Simulation summary

compound	space group	functional	near-Fermi-level density of states (DOS, window half-width ≈ 0.4 eV) [states/eV per atom]	energy of mixing ΔE_mix (reference states: CrRu5 and CrIr5, both in space group Amm2) [meV atom⁻¹]
CrIr4Ru	Amm2	r²SCAN	0.823	-62.62